DFT results

crystal; case; functional; remark; Al 2p3/2 core-level binding energy (CLBE, from the surface's pre-adsorption vacuum level, aligned to one measured peak) [eV]
bare a-Al₂O₃ surface; "surface Al atom (bonded to 3 O, and to Cl of the adsorbate; 0.2 Å below the adsorbate-free surface's top heavy atom) beside intact adsorbed HfCl4, at a coverage of 0.90/nm²"; r2SCAN ΔSCF on r2SCAN+rVV10 geometries; "its lab check passed, but had no case like this; one small patch, and a learned potential made the glass; its calibration, in a metal, may not carry over; at best metastable, as a reacted form is lower"; 80.06